PdCuGa (C2/m, monoclinic) / DFT-r2SCAN / average Pd Bader charge -0.52 e / average Cu Bader charge 0.06 e / average Ga Bader charge 0.46 e
NaSc(HPO4)2 (Cc) / DFT-r2SCAN / average Na Bader charge 0.91 e / average Sc Bader charge 2.22 e / average H Bader charge 0.65 e / average P Bader charge 3.89 e / average O Bader charge -1.53 e
Gd3AlO6 (Cmc2_1, orthorhombic) / DFT-r2SCAN / average Gd Bader charge 2.15 e / average Al Bader charge 2.54 e / average O Bader charge -1.50 e
Tb(OH)2Cl (P2_1/m, monoclinic) / DFT-r2SCAN / average Tb Bader charge 2.25 e / average O Bader charge -1.33 e / average H Bader charge 0.59 e / average Cl Bader charge -0.77 e
Ag2ZnAlS4 (I-4, tetragonal) / DFT-r2SCAN / average Ag Bader charge 0.49 e / average Zn Bader charge 0.97 e / average Al Bader charge 2.34 e / average S Bader charge -1.07 e
MgPdIr2O6 (Cmmm) / DFT-r2SCAN / average Mg Bader charge 1.77 e / average Pd Bader charge 0.98 e / average Ir Bader charge 1.76 e / average O Bader charge -1.05 e
Zr4In2N (I4_1/amd, tetragonal) / DFT-r2SCAN / average Zr Bader charge 1.10 e / average In Bader charge -1.20 e / average N Bader charge -2.01 e
CoRh2GeO6 (R3, rhombohedral) / r2SCAN+U / average Co Bader charge 1.43 e / average Rh Bader charge 1.37 e / average Ge Bader charge 2.47 e / average O Bader charge -1.11 e
Rb5InBr6 (C2/m, monoclinic) / r2SCAN+rVV10 / average Rb Bader charge 0.84 e / average In Bader charge 0.72 e / average Br Bader charge -0.82 e
C14H26MgO20S2 (P-1, triclinic) / r2SCAN+rVV10 / average Mg Bader charge 1.79 e / average H Bader charge 0.52 e / average C Bader charge 0.30 e / average O Bader charge -1.31 e / average S Bader charge 3.36 e
Zr3NiIr2In2Al (Amm2) / DFT-r2SCAN / average Zr Bader charge 1.64 e / average Ni Bader charge -1.61 e / average Ir Bader charge -2.30 e / average In Bader charge -0.10 e / average Al Bader charge 1.50 e
La8GaGe5 (I-4, tetragonal) / DFT-r2SCAN / average La Bader charge 1.36 e / average Ga Bader charge -1.63 e / average Ge Bader charge -1.85 e